cubic tin disulfide (SnS2) [Fd-3m]; DFT-PBEsol; polycrystalline Poisson's ratio ν (Hill average): 0.230; isotropic aggregate VP: 4.201 km/s; speed of sound (shear waves, polycrystal): 2.488 km/s; ΘD (elastic): 288.0 K
cubic Cs2NpCl6 [Fm-3m]; PET-OMat-S+D3(BJ) (machine-learned potential); isotropic aggregate VP: 2.264 km/s; speed of sound (shear waves, polycrystal): 1.225 km/s; ΘD (elastic): 126.9 K
PbGe3Te4 [R3m], at 3 GPa; DFT-HSE06; volume per atom: 28.0 Å^3/atom
triclinic Cs2NaLi2Br5 [P1]; TASK; effective mass of electrons: 0.43 m0
trigonal TaNb2WCo8 [P3m1]; DFT-r2SCAN; elastic stiffness coefficient c33: 466.9 GPa; elastic stiffness coefficient c44: 79.87 GPa; polycrystalline Poisson's ratio ν (Hill average): 0.316; isotropic aggregate VP: 6.058 km/s; speed of sound (shear waves, polycrystal): 3.144 km/s; ΘD (elastic): 454.9 K
Mn2HfWO8 [Cmmm]; DFT-PBEsol; volume per atom: 11.3 Å^3/atom
orthorhombic SrCr2NiF8 [Cmmm]; SOGGA; magnetization M: 0.72 μB/atom
cubic copper thiophosphate (Cu3PS4) [P-43m]; DFT-PBEsol; a-axis lattice constant: 5.116 Å; mass per unit volume: 4.339 g cm⁻³; average nearest-neighbor distance: 2.164 Å
TlNO2 [P3121], +2.4% biaxial strain in the (0001) plane, other dimensions held; SG4; effective mass of electrons: 1.14 m0
ZrW2TaSi4 [C2/m]; DFT-r2SCAN; DOS within ~0.2 eV of EF: 0.551 states/eV per atom
rhombohedral GeCl3 [R-3], at 2 GPa; GW (G₀W₀@HSE06); calculated minimum direct band gap: 6.888 eV; median optical transition energy: 12.20 eV
Y2CuAgO4 [P-6m2]; DFT-PBEsol; elastic stiffness coefficient c33: 277.6 GPa; elastic stiffness coefficient c44: 11.48 GPa; polycrystalline Poisson's ratio ν (Hill average): 0.377
orthorhombic Mg2Pt4B [Cmmm], -2% biaxial strain in the (001) plane; DFT-PBEsol; volume per atom: 14.4 Å^3/atom
orthorhombic Ag3BrI2 [Imm2]; DFT-r2SCAN; effective mass of electrons: 0.21 m0
tetragonal RbMgCuTe2 [I-4m2], +3% uniaxial strain along [110], other dimensions held; DFT-r2SCAN; E_strained − E_unstrained: 3.182 meV per atom; stress along the uniaxial loading direction (positive for tension): 1.145 GPa
cubic Sc4As3P [Pm-3m]; DFT-PBEsol; formation enthalpy: -1.45 eV atom⁻¹
tetragonal LaAgSbF [P4/nmm], -2% uniaxial strain along [001]; AM05; DOS within ~0.2 eV of EF: 0.035 states/eV per atom
tetragonal ZrNbO4 [I-4m2]; SevenNet-l3i5 (machine-learned potential); volume per atom: 14.3 Å^3/atom
tetragonal HfTiPt2Cu2In2 [I-4], on the lattice of HfTiNi2Cu2In2; DFT-PBEsol; DOS within ~0.4 eV of EF: 0.478 states/eV per atom
rhombohedral Fe4CoAl2 [R-3m]; MACE-MPA-0 (machine-learned potential); incompressibility: 151 GPa
orthorhombic Zr2N2Te [Immm]; AM05; calculated energy band gap: 0.24 eV
La4Ir3Zn [Pmm2]; PET-OMat-S (machine-learned potential); G_VRH: 19.01 GPa; Young's modulus (Voigt–Reuss–Hill average): 52.55 GPa; polycrystalline Poisson's ratio ν (Hill average): 0.382; isotropic aggregate VP: 3.167 km/s; speed of sound (shear waves, polycrystal): 1.383 km/s; ΘD (elastic): 159.0 K
monoclinic Sn2CuO3 [P21/m]; r2SCAN+rVV10; volume per atom: 17.0 Å^3/atom
Pb3ZnSe3Te [Pm]; evGW@r2SCAN; calculated energy band gap: 1.50 eV